Calculated properties

1. HfZrO4 (space group Pc), Ag on Hf's site, polar orthorhombic phase, Hf and Zr in alternate (001) planes, charge -2, spin 1/2, about C1 symmetry, nucleus: Hf with 7 O at 2.05 to 2.26 Å, 3.7 Å from the atom with the most spin: HSE06 hybrid DFT (remark: hardly checked against measurements for such a metal; the isotropic part lacks core polarization) principal component of A(¹⁷⁷Hf) with the smallest absolute value 1.19 MHz, principal component of A(¹⁷⁷Hf) with the second-largest magnitude 1.50 MHz, largest-magnitude principal value of the ¹⁷⁷Hf hyperfine tensor 3.72 MHz
2. m-hafnium oxide, Ag_Hf center, charge -2, spin 1/2, about C1 symmetry, nucleus: Hf with 7 O at 1.97 to 2.25 Å, 3.82 Å from the atom with the most spin: HSE06 hybrid DFT (remark: hardly checked against measurements for such a metal; the isotropic part lacks core polarization) principal component of A(¹⁷⁷Hf) with the smallest absolute value 5.17 MHz, principal component of A(¹⁷⁷Hf) with the second-largest magnitude 5.36 MHz, largest-magnitude principal value of the ¹⁷⁷Hf hyperfine tensor 8.14 MHz
3. HfSiO4 (hafnium silicate) (space group I41/amd), Co_Hf center, charge -2, spin 3/2, about Cs symmetry, nucleus: Hf with 8 O at 2.04 to 2.33 Å, 3.5 Å from the atom with the most spin: HSE06 hybrid DFT (remark: hardly checked against measurements for such a metal; the isotropic part lacks core polarization) principal component of A(¹⁷⁷Hf) with the smallest absolute value -0.58 MHz, principal component of A(¹⁷⁷Hf) with the second-largest magnitude -0.74 MHz, largest-magnitude principal value of the ¹⁷⁷Hf hyperfine tensor -0.86 MHz